Computed values

Compound & Space group & Case & Theory & Remark & Result \\
\hline
wurtzite AlN alloyed with Y at 41.7% of the cation sites & - & 0 GPa, Al28Y20N48 quasirandom supercell, single configuration & r2SCAN meta-GGA & - & open-circuit longitudinal sound velocity along the c axis 7.47 km s⁻¹ \\
the aqueous conversion of [Cd(C2H4NO2)(H2O)4]⁺ (octahedral, singlet, ligand bound by 1 amine N and 1 carboxyl O) to [Cd(C2H4NO2)(H2O)5]⁺ (pentagonal bipyramidal, singlet, ligand bound by 1 amine N and 1 carboxyl O) & - & balanced by liquid water; ligand, in any protonation state: glycinate & ωB97M-V/SMD//B3LYP-D4 with 12 explicit outer waters and a learned potential's vibrations & not checked against measurements; unsure by about 10 kJ/mol & standard Gibbs energy difference (products − reactants) at 25 °C 10.0 kJ/mol \\
HfO2 & P2_1/c, no. 14 & baddeleyite structure, a < b < c, β = 100°, (011)[-100] shear, all other stress components relaxed & RPBE & - & shear stress (true) at 1.4% applied shear strain 1.36 GPa; shear stress (true) at 3.5% applied shear strain 3.43 GPa; shear stress (true) at 5.2% applied shear strain 5.15 GPa; shear stress (true) at 6.1% applied shear strain 6.00 GPa; shear stress (true) at 7% applied shear strain 6.85 GPa; shear stress (true) at 8.8% applied shear strain 8.35 GPa \\
Si(111), with one H on each top Si atom, after adsorbing 3.5 H per nm² & - & 1.15 nm² cell & r2SCAN+rVV10 & a rebuilt layer, which a real surface needn't reach; from a provisional projection & average ICOHP of the intact Si–Si back bonds before surface modification, for a lifted surface Si that binds 2 added H -5.55 eV; avg. ICOHP, intact back bonds to Si (modified surface, lifted surface Si bonded to 2 added H) -5.52 eV \\
low-density amorphous InGaZnO4 (5.24 g/cm³) & - & In atom (neighbours O at 2.06, 2.13, 2.18, 2.19, 2.26 and 2.46 Å; nearest metal Zn at 2.97 Å; 5.59 Å from the defect) at an O vacancy (charge +1; the missing O was bonded to 2 In and 1 Ga; nearest metals In at 1.9 Å, In at 2.0 Å, Ga at 2.1 Å, Ga at 2.9 Å and In at 3.5 Å) & HSE06 on r2SCAN geometries & not checked against measurements; a learned potential made the glass; this method's Ga and In couplings were 30 to 70% too small in two measured radicals; the isotropic part lacks core polarization; this form is never the stable one in HSE06 & ¹¹⁵In isotropic hyperfine coupling constant 87.0 MHz; A_min(¹¹⁵In) (hyperfine principal value of smallest magnitude) 84.0 MHz; ¹¹⁵In hyperfine coupling tensor principal component (intermediate in magnitude) 84.0 MHz; principal value of A(¹¹⁵In) with the largest magnitude 94.0 MHz \\
gaseous MoH5 & - & name: molybdenum pentahydride & ωB97M-V//ωB97X-D3(BJ) & - & contribution of molybdenum 4d atomic orbitals to the molecular orbital that loses an electron on vertical ionization 96 %; root-mean-square radius of the orbital emptied on vertical ionisation 1.1 Å \\
non-crystalline In–Ga–Zn oxide with [In]:[Ga]:[Zn] = 1:1:2 & - & In atom (bonded to 6 O; 3.70 Å from the defect) at an O vacancy holding one H (charge +1; as H on metal; the missing O was bonded to 1 In, 1 Ga and 2 Zn; nearest metals Zn at 1.6 Å, In at 2.0 Å, Ga at 2.5 Å, Zn at 3.1 Å and Zn at 3.3 Å) & r2SCAN meta-GGA & not checked against measurements; a learned potential made the glass; includes a lasting rearrangement of the glass; without the cell's charged background, about 0.2 eV higher per unit of positive charge; with the core hole its sign may differ & initial-state In 1s core-level binding energy shift relative to the In average in the defect-free film 0.05 eV; In 1s BE shift (initial state only, same atom, defective minus pristine) 0.21 eV \\
isolated neutral Ta–Tl diatomic system & - & lowest state found, E(AB) − E(A) − E(B) & scalar-relativistic MP2 & not checked against measurements & interatomic potential at 0.9 Å 535.3 eV; interatomic potential at 1 Å 331.2 eV; interatomic potential at 1.1 Å 210.4 eV \\
Li3Pb & Fm-3m, no. 225 & structure optimized with r2SCAN & r2SCAN meta-GGA & - & ballistic-limit conductance per cross-sectional area, current crossing the (001) plane 0.578 ×10¹⁵ S/m²; ballistic-limit conductance per cross-sectional area, current crossing the (110) plane 0.586 ×10¹⁵ S/m²; ballistic-limit conductance per cross-sectional area, current crossing the (111) plane 0.592 ×10¹⁵ S/m² \\
TiSi2(001) (Strukturbericht C54, clean surface) & - & Si atom (in Cl3Si; bonded to 3 Cl, and to Si of the surface) of reacted SiCl4 (split into Cl3Si (on Si and Ti) and Cl (on Ti)), adsorption density 0.64 nm⁻² & PBEsol ΔSCF on r2SCAN+rVV10 geometries & not checked against measurements; the thin slab distorts; the surface is metastable, as it has a lower form; other products may be lower & Si 2p3/2 BE shift from Si with 4 bonded Cl neighbors in SiCl4 vapor (WF of the adsorbate-free surface added) -4.15 eV \\
ferroelectric o-phase (Pca21) Hf0.5Zr0.5O2 (001) layer between two grounded W (110) contacts & - & 8 cation planes thick, ordered alloy, bcc W strained to fit the film, abrupt single-domain model, polarization counted from cubic fluorite, with 1/2 O removed and 1/2 N added for each outermost cation at its top interface, polarized toward the top interface & r2SCAN+rVV10 & not checked against measurements & out-of-plane E-field in the film (negative if depolarizing) -1.6 MV/cm \\
gas-phase dissociative ionization e⁻ + Ir(thd)(CO)2 → Ir(thd)(CO) + CO⁺ + 2 e⁻ & - & thd: 2,2,6,6-tetramethyl-3,5-heptanedionato & ωB97M-V//ωB97X-D3(BJ) & not checked against measurements & thermochemical onset at 0 K 17.04 eV \\
SiCl2I/NbSi2(10-12) (Si-terminated) & - & - & rev-vdW-DF2 & this method missed its lab check & ΔE_form (ref. HCl(g), SiH4(g), HI(g), H2(g)) -3.52 eV \\
ZrO2:Y,Ge (P21/c monoclinic), Y on 12.5% and Ge on 6.25% of cation sites, compensating vacancies on 3.12% of O sites & - & 0 GPa, Zr26Y4Ge2O62 quasirandom supercell, single configuration & DFT-LDA & not checked against measurements & mean optical dielectric constant 5.03 \\
reaction 2 Ru(acac)3(g) + 12 SiH2Cl2(g) → Ru2Si3(s) + 9 SiCl2(g) + 9 C2H2(g) + 12 CO(g) + 21 H2(g) + 6 HCl(g) & - & acac: acetylacetonate & ωB97M(2) with measured sublimation enthalpies and rev-vdW-DF2's formation energy of the solid & the same calculation in ωB97M-V missed its lab check & ΔH(298 K) of reaction 45.73 eV \\
HfO2/nitrided SiO2 bilayer on a (001)-oriented silicon substrate & - & Si dangling bond (backed by two Si and one O) (charge 0; spin moment 1 μB; 0.4 Å into the Si from the Si/SiO2 interface at the channel's upper face; nearest its centre are Si at 0.0 Å, O at 1.7 Å and Si at 2.3 Å) in a stack & PBEsol on HSE06 geometries & atoms' shifts narrowly missed their lab check; one small model of the interface & initial-state Si 2p XPS shift produced by the defect at a single atomic site 0.0 Å from its center 0.18 eV; initial-state O 1s XPS shift produced by the defect at a single atomic site 1.7 Å from its center 0.11 eV; initial-state Si 2p XPS shift produced by the defect at a single atomic site 2.3 Å from its center 0.08 eV; initial-state Si 2p XPS shift produced by the defect at a single atomic site 2.4 Å from its center 0.07 eV; initial-state Si 2p XPS shift produced by the defect at a single atomic site 3.1 Å from its center 0.03 eV; initial-state Si 2p XPS shift produced by the defect at a single atomic site 3.6 Å from its center 0.02 eV \\